DFT results

When a neutral oxygen interstitial defect (Oᵢ) in Sn₃AuSb (P1) (pure-element reservoirs, 30-atom supercell) is calculated with MACE-MPA-0 (machine-learned potential), the formation energy E_f is -1.80 eV.

When a neutral vacant germanium site (VGe) in Ga₃PtSc₂YGe₂ (Amm2) (pure-element reservoirs, 36-atom supercell) is calculated with GGA-PBEsol, the formation energy E_f is 1.37 eV.

We ran HSE06 hybrid DFT on a neutral vacant gold site (VAu) (site 1 of 3) in In₃Au₄Ba₂Sb (P-4m2) (pure-element reservoirs, 30-atom supercell) (remark: doubtful: it includes the strain energy of another functional's geometry) and found that its formation energy E_f is 0.65 eV.

We ran HSE06 hybrid DFT on neutral nickel on the copper site (NiCu) in CuNiRu₂ (P2/m) (pure-element reservoirs, 32-atom supercell) (remark: doubtful: it includes the strain energy of another functional's geometry) and found that its formation energy E_f is -0.35 eV.

We ran PET-OMAD-S (machine-learned potential) on a neutral vacant lead site (VPb) in CdPb₂S₃ (Immm) (pure-element reservoirs, 30-atom supercell) and found that its formation energy E_f is 1.79 eV.

When a neutral Se-on-S antisite (site 2 of 2) in TiSn3S2Se6 (P3m1) (36-atom cell, from the pure elements) is calculated with GAM (remark: doubtful: it includes the strain energy of another functional's geometry), the formation energy E_f is 0.16 eV.

We ran r2SCAN meta-GGA on a neutral Hg vacancy (site 3 of 3) in Cd2Hg5Te7 (I-4m2) (28-atom cell, from the pure elements) and found that its formation energy E_f is 1.80 eV.

We ran GGA-PBEsol on a neutral vacant aluminum site (VAl) in Al₃Ti₂Hf₂ (Cmmm) (pure-element reservoirs, 28-atom supercell) and found that its formation energy E_f is 2.67 eV.

When a neutral C interstitial in HfNi2Si3 (C2/m) (48-atom cell, from the pure elements) is calculated with r2SCAN meta-GGA, the formation energy E_f is 2.23 eV.

When a neutral vacant phosphorus site (VP) (site 3 of 5) in GaIn₇P₅As₃ (P3m1) (pure-element reservoirs, 48-atom supercell) is calculated with DFT-LDA (remark: doubtful: it includes the strain energy of another functional's geometry), the formation energy E_f is 2.64 eV.

When a neutral vacant copper site (VCu) in CuY₃O (Cmcm) (pure-element reservoirs, 30-atom supercell) is calculated with r2SCAN+rVV10, the formation energy E_f is 1.25 eV.

We ran DFT-LDA on a neutral C interstitial in La4Sn3 (I-43d) (28-atom cell, Sn-rich) (remark: doubtful: it includes the strain energy of another functional's geometry) and found that its formation energy E_f is 1.93 eV.

We ran HSE06 hybrid DFT on neutral palladium on the titanium site (PdTi) (site 1 of 2) in PdTi₂Si₂ (C2/m) (pure-element reservoirs, 30-atom supercell) (remark: doubtful: it includes the strain energy of another functional's geometry) and found that its formation energy E_f is 0.61 eV.

We ran GGA-PBEsol on a neutral Li vacancy (6-fold site) in K2Li3I5 (C2/m) (30-atom cell, from the pure elements) and found that its formation energy E_f is 3.43 eV.

We ran r2SCAN+SOC on a neutral Zn vacancy (next to 14 Zn) in HfAgZn14 (Amm2) (32-atom cell, from the pure elements) and found that its formation energy E_f is 0.12 eV.

We ran GGA-PBEsol on a neutral vacant niobium site (VNb) (site 7 of 7) in Rh₃Nb₁₃ (Amm2) (Nb-rich case, periodic cell with 32 atoms) and found that its formation energy E_f is 2.89 eV.

We ran HSE06 hybrid DFT on a neutral vacant calcium site (VCa) in Au₂Ca (Imma) (Ca-rich case, periodic cell with 24 atoms) (remark: doubtful: it includes the strain energy of another functional's geometry) and found that its formation energy E_f is 3.12 eV.

When a neutral vacant boron site (VB) in Be₄B (P4/nmm) (B-rich case, periodic cell with 40 atoms) is calculated with r2SCAN meta-GGA, the formation energy E_f is 2.38 eV.

We ran rev-vdW-DF2 on a neutral oxygen interstitial (Oᵢ) in lacroixite (AlNaPO₄F) (pure-element reservoirs, 48-atom supercell) (remark: doubtful: it includes the strain energy of another functional's geometry) and found that its formation energy E_f is 2.27 eV.

We ran GGA-PBEsol on a neutral vacant iridium site (VIr) (site 1 of 3) in InIr₄Sr₂Ge₃ (P-4m2) (pure-element reservoirs, 30-atom supercell) and found that its formation energy E_f is 1.39 eV.

When a neutral B interstitial in Sr2Rh5Zn5 (Pmmm) (24-atom cell, from the pure elements) is calculated with r2SCAN meta-GGA, the formation energy E_f is 0.25 eV.

We ran HSE06 hybrid DFT on a neutral vacant oxygen site (VO) (site 1 of 8) in Ti₄La₃CaO₁₂ (Pm) (pure-element reservoirs, 40-atom supercell) (remark: doubtful: it includes the strain energy of another functional's geometry) and found that its formation energy E_f is 6.23 eV.

When a neutral vacant copper site (VCu) in InCu₂Ba (R-3m) (pure-element reservoirs, 32-atom supercell) is calculated with SevenNet-0 (machine-learned potential), the formation energy E_f is 0.21 eV.

We ran OFR2 on a neutral vacant yttrium site (VY) (next to 8 Pt, 2 Sc and 4 Y) in Pt₆ScY₅ (C2/m) (pure-element reservoirs, 24-atom supercell) (remark: doubtful: it includes the strain energy of another functional's geometry) and found that its formation energy E_f is 2.12 eV.